Simulation summary

Q: What does rev-vdW-DF2 give for adsorbed RhF6 on Rh(111) with preadsorbed B at 23.8 atoms/nm² (1.01 nm² cell) (remark: this method missed its lab check on clean surfaces; the surface itself rearranges; the layer rearranges into a lower form than its reference; an adsorbed state may be short-lived; the layer has a lower arrangement that the search missed)?
A: The adsorption energy ΔE_ads (exothermic negative) is -7.31 eV.

Q: What does RPBE//rev-vdW-DF2 give for Al(acac)(CH3)2 adsorbed on Al/Ru-terminated RuAl(110) (acac: acetylacetonate) (remark: the same calculation in rev-vdW-DF2 missed its lab check)?
A: The adsorption energy ΔE_ads (exothermic negative) is 0.05 eV and the E_form using solid Al and CH4, H2O and H2 gases as references is 5.84 eV.

Q: What does RPBE//rev-vdW-DF2 give for CO2 on Si-terminated HfSi(210) (b < c < a setting) (remark: the same calculation in rev-vdW-DF2 missed its lab check)?
A: The adsorption energy ΔE_ads (exothermic negative) is -0.58 eV and the reaction energy to form it from the gases H2O, CH4 and H2 is 1.44 eV.

Q: What does ωB97M-V//r2SCAN+rVV10 give for acetic acid adsorbed on bare rutile GeO2(110) (coverage 0.93 per nm², intact) (remark: depends on the slab's thickness; at best metastable, as a reacted form is lower in r2SCAN+rVV10)?
A: The adsorbate binding energy E_b (more negative = stronger binding) is -1.64 eV.

Q: What does rev-vdW-DF2//r2SCAN+rVV10 give for MgCp2 adsorbed on bare monoclinic ZrO2(-111) (coverage 0.75 per nm², intact) (remark: not checked against measurements; partly dissociated, with a bond stretched by over 18%)?
A: The adsorbate binding energy E_b (more negative = stronger binding) is -2.13 eV.

Task: estimate the r2SCAN+rVV10//rev-vdW-DF2 result for SiH3N(CH3)2 on Co/Si-terminated CoSi(100) with 3.4 preadsorbed N(CH3)2 per nm² (1.17 nm² cell) (remark: the same calculation in rev-vdW-DF2 missed its lab check on clean surfaces; the layer rearranges into a higher form than its reference, and a lower one may exist; it may split as it lands; the slab's lower magnetic state isn't used).
Answer: adsorption energy ΔE_ads (exothermic negative) -1.50 eV

Q: What does optB88-vdW//rev-vdW-DF2 give for Mo(CO)6 adsorbed on Mo(321) precovered with 10.8 O per nm² (1.67 nm² cell) (remark: the same calculation in rev-vdW-DF2 missed its lab check on clean surfaces; an adsorbed state may be short-lived)?
A: The adsorption energy ΔE_ads (exothermic negative) is -0.68 eV.

Q: What does optB88-vdW//rev-vdW-DF2 give for SiCl4 adsorbed on Ni/Si-terminated NiSi(111) precovered with 1.3 iPr-amd per nm² (1.54 nm² cell, iPr-amd: N,N'-diisopropylacetamidinate) (remark: the same calculation in rev-vdW-DF2 missed its lab check on clean surfaces)?
A: The adsorption energy ΔE_ads (exothermic negative) is -0.65 eV.